{"compound": "KAsO3", "space_group": "Pbcn", "system": "gap: G0W0, wavelength: 589, thickness: 500", "method": "r²SCAN with independent particles and G0W0's gap", "optical absorption coefficient α at 589 nm [per μm]": 0.00}